Simulation summary

LiAgMoO$_{4}$ in I$\bar{4}$ by r²SCAN+rVV10 → electron effective mass 0.90 m_e
Lu$_{2}$Au$_{2}$In(100) slab in P4/mbm, 3.9 Å thin film by DFT (PBEsol) → surface formation energy 1.34 J/m²
La4PtNi3 in Pmm2 by r2SCAN meta-GGA → density ρ 8.210 g cm⁻³, average nearest-neighbor distance ⟨d$_{NN}$⟩ 2.873 angstrom, lattice parameter along the a axis 3.913 angstrom, b-axis lattice constant 4.424 angstrom, unit-cell parameter c 10.83 angstrom, average distance from Ni to its 9 nearest neighbors 2.962 angstrom
TaPt4 in C2/m, neutral N interstitial, 30-atom cell by BEEF-vdW → N(E) within ~0.4 eV of E$_{F}$ 0.831 states/eV per atom
HfNb2Al4 in I4/mmm by SevenNet-0 (machine-learned potential) → cell volume per atom 17.7 Å³ per atom
CuO in I4/m by HSE06 hybrid DFT → N(E) within ~0.4 eV of E$_{F}$ 0.405 states/eV per atom
Al$_{6}$N$_{5}$P in P31m by r2SCAN meta-GGA → lattice parameter along the a axis 5.601 angstrom, unit-cell parameter c 5.164 angstrom
Ba$_{2}$RuInO$_{6}$ in Fm$\bar{3}$m by PBEsol+SOC (remark: not the ground state) → maximum local spin moment 1.869 μ_B, maximum absolute local orbital moment 0.040 μ_B
ordered Hg$_{0.75}$Zn$_{0.25}$Se in I$\bar{4}$2m by r2SCAN meta-GGA → lattice parameter along the a axis 6.056 angstrom, unit-cell parameter c 12.06 angstrom
SrPS4 in P-1, (001) surface, 14.9 Å film by HSE06 hybrid DFT → CBM depth below vacuum 3.16 eV
NiCo$_{2}$Ge$_{2}$ in Pmma by r2SCAN meta-GGA → N(E) within ~0.4 eV of E$_{F}$ 0.634 states/eV per atom
SrMgPd(100) slab in Pnma, 15.0 Å thin film by HSE06 hybrid DFT → workfunction 3.52 eV